formula, case, method, remark, infrared intensity per cell for polarization perpendicular to the surface [km/mol]
alpha-cristobalite SiO2 (101) surface carrying 4.9 × 10¹⁴ single silanols/cm², "band of the bend of OH bonded to Si (mixed with the Si-O stretch of OH bonded to Si; motion of the slab's own bonds; the higher in wavenumber of 2 such; 2 modes per cell) at the reacting site after the step O-SiMe3* + AlCl3 → O-AlCl2* + SiMe3Cl (earlier: SiMe3(NMe2) binds at O-H and loses NMe2 as HNMe2), slab model with a cell area of 1.6 nm²", GGA-PBEsol, not checked against measurements; the product may have lower forms, 5.0